Simulation summary

a Si dangling bond (backed by three C) with Sb in place of the Si near the interface of nitrided SiO2 on the polar faces of 4H-SiC, 0.7 Å into the 4H-SiC from interface 1, the Si face, (0001), of 4H-SiC against nitrided SiO2 | TASK (remark: one site in one model; shallow levels aren't counted) | charge state stable throughout the bandgap of 4H-SiC: 0.00 e